{"compound": "amorphous Al₂O₃ with 7.2 OH/nm²", "system": "reaction O-H* + MoCl5 → O-MoCl4* + HCl at a full inhibitor layer of butyl(dimethylamino)dimethylsilane (bound by SiMe2(nBu)(NMe2) + H* → SiC6H15* + C2H7N; 2.7 per nm²), lateral cell area 1.11 nm², under 10 Pa of gas", "method": "transition-state theory on optB88-vdW//r2SCAN+rVV10", "remark": "not checked against measurements; a higher saddle may lie on the way; from a constrained structure, not a true saddle; one patch of a glass that a learned potential made; the slab has a lower form; with estimated vibrations", "log10 of the net rate per site in s⁻¹ at 250 °C, for this reaction in the absence of competing ones": -26.7, "log10 of the net rate per site in s⁻¹ at 400 °C, for this reaction in the absence of competing ones": -21.3, "log10 of the net rate per site in s⁻¹ at 550 °C, for this reaction in the absence of competing ones": -17.8}